DFT results

r²SCAN run on TiSi2 (#63), solute Nb atoms, Δμi ≤ 0 and vacancy E_f ≥ 0 as the only bounds on the rich limits, no limits from other compounds (remark: not checked against measurements) finished: equilibrium activation energy for diffusion by the interstitial mechanism, relative to its most stable site (Ti-rich limit) = 6.11 eV, equilibrium activation energy for diffusion by the interstitial mechanism, relative to its most stable site (Si-rich limit) = 7.52 eV
r2SCAN+rVV10 run on bare (0001)-oriented Ru, band of the antisymmetric C-H stretch of CH2 bonded to C and Ru (one mode per cell) at the reacting site after the step Pt(MeCp)Me3 → C9H15Pt* + H* (Pt(MeCp)Me3 dissociates at a C-H bond of the ring's methyl), in-plane cell area of 1.0 nm² (remark: the product may have lower forms) finished: average length of the bonds undergoing the stretching vibration = 1.091 Å, Cartesian harmonic force constant k coupling the two atoms along their bond = 30.6 eV/Å²
HSE06 at r2SCAN's lattice run on β-Si3N4, Ge–Mg defect pair (Ge(Si)–Mg(Si)), charge state -1, Cs symmetry finished: average distance between the defect Mg atom and 4 neighboring N atoms = 1.941 Å
HSE06-D3(BJ)//r2SCAN+rVV10 run on Ge(100)-(2×1):H with one H per dimer atom, etch step (*Ge)2(*GeH)Ge(OH) + HF(g) → (*Ge)(*GeH)GeF(OH) + *GeH (HF breaking the Ge-Ge back bond), simulation cell of 1.28 nm² (remark: r2SCAN+rVV10 missed its lab check on barriers) finished: intrinsic activation barrier (referenced to the adsorbed reactants) = 1.98 eV, ΔE‡ measured from the separated reactants = 1.38 eV, reverse barrier = 1.15 eV
LC-ωPBE-D3(BJ)/SMD//B3LYP-D4 run on reaction SiF3-SiH2F + OH⁻ (Si-Si cleavage, aqueous, Si cluster model), 3 additional explicit water molecules, 1 M etchant, associative mechanism (remark: this method missed its lab check) finished: free energy of intermediate 1 (adduct) at 25 °C with respect to the separated reactants = -84.3 kJ/mol, free energy of the second transition state (Si–Si bond breaking) with respect to the isolated reactants at 25 °C = 11.4 kJ/mol, second-intermediate free energy referenced to the free reactants (bond broken, entering group bonded to the centre, 25 °C) = -3.3 kJ/mol, ΔG(TS3, 2 H transfers) vs. separated reactants at 25 °C = -1.0 kJ/mol, free energy of the product complex with respect to the isolated reactants at 25 °C = -190.0 kJ/mol
one-shot HSE06 on r2SCAN+rVV10 orbitals and geometries run on a free-standing (101) film of 6 cation layers cut from anatase (I41/amd) TiO2, 2×1 cell, bare, doped with 2 Sc for Ti and 1 O vacancy per 39 Å² cell, dopants in the middle layers (remark: not checked against measurements) finished: solution energy (taking up bixbyite Sc2O3 and giving off rutile TiO2) = 0.773 eV per Sc
HSE06 at r2SCAN's lattice run on 4H-SiC (P63mc), Si on C's site next to a vacancy of C, 4H polytype, charge +1, C1 symmetry, local vibrational mode: the 2nd highest of 2, in a phonon gap (remark: its lab check passed, but had no case like this) finished: harmonic frequency = 649 cm⁻¹
r2SCAN on HSE06 geometries run on wurtzite AlN (P63mc), Mg on Al's site next to O on N's site, charge +1, spin 1/2, about Cs symmetry, nucleus: Al with 4 N at 1.87 to 1.91 Å, 1.91 Å from the atom with the most spin finished: ²⁷Al nuclear quadrupole coupling constant (NQCC) = 4.28 MHz, spin-up minus spin-down electron count in the atom's Voronoi cell = -0.001 electrons
PBE0-D3(BJ)//ωB97X-D3(BJ) run on gas-phase ion-pair formation e⁻ + SiCl(NMe2)2 → SiCl(NMe2)⁻ + NMe2⁺ (rearranged) + e⁻ (remark: not checked against measurements) finished: thermochemical threshold at 0 K = 7.54 eV
DD-RSH-CAM run on B1 PbSe, La on the Pb site (La(Pb)) finished: nearest-neighbour distance dNN of La (neighbour: Se), charge +1 = 3.00 Å, distance of the La atom from the lattice site, charge +1 = 0.00 Å
r2SCAN on r2SCAN+rVV10 geometries run on 7 at.% F-doped silica glass (SiOF) modeled as Si36F8O68, reaction Si-O + HBr → Si-Br + H-O of one molecule with one Si-O bond, scissile bond of 1.63 Å chosen to give a low-energy product, attacked Si center 4-fold coordinated by O, departing O 2-fold by Si with a bond angle of 128° (remark: the same calculation in r2SCAN+rVV10 missed its lab check on reaction energies; the glass is a bond-switching model) finished: ΔrE relative to the infinitely separated molecule and glass, negative if exoergic = 0.09 eV
RPBE//r2SCAN+rVV10 run on otherwise clean silicon (001) surface with (2×1) terraces separated by rebonded SB steps, reaction Br* + H* → HBr(g) (recombinative desorption) at the two atoms of the upper terrace's last dimer (Si-Br and Ge-H), A = 4.73 nm² per surface cell (remark: not checked against measurements; a structure isn't fully relaxed; the steps were kept buckled, though a level form with spins is lower in some methods) finished: energy of reaction to the adsorbed products (desorption not included) = 2.07 eV
vdW-DF2 run on TMGa precursor adsorbed on a bare (100)-oriented TaC substrate, not dissociated, surface concentration 0.78E14 cm-2 finished: shortest bond from adsorbate Ga to surface C = 2.36 Å
RPBE ΔSCF on r2SCAN+rVV10 geometries run on clean NiSi(010) slab (Miller indices referred to the Pnma cell with b shortest), N atom (bonded to 3 C, and to Si of the surface) of intact adsorbed NMe3, θ = 0.89 nm⁻² (remark: its lab check passed, but had no case like this; the thin slab distorts; the surface is metastable, as it has a lower form) finished: N 1s BE (vs. EF, one-point calibration to experiment) = 401.11 eV
PBEsol on rescaled r2SCAN geometries run on Al3Pd2 (#164), freestanding 0.42-nm-thick (11-20)-oriented thin film, 2-atomic-layer-thick film (remark: this method missed its lab check on elements' work functions) finished: work function Φ = 4.71 eV
r²SCAN run on a-In-Ga-O (cation ratio In:Ga = 1:5), Ga atom (bonded to 5 O; to 6 O without the defect; 2.36 Å from the defect) at an O vacancy with two H 4.2 and 7.2 Å away (charge +2; as one H on metal and a hydroxyl; the missing O was bonded to 3 Ga; the metals nearest to the vacant site are Ga at 1.9 Å, Ga at 2.2 Å, Ga at 2.3 Å, Ga at 3.0 Å and Ga at 3.0 Å) (remark: such values missed their lab check; a learned potential made the glass) finished: ⁷¹Ga QCC (C_Q) = -16.7 MHz, asymmetry ηQ of the quadrupole coupling tensor = 0.41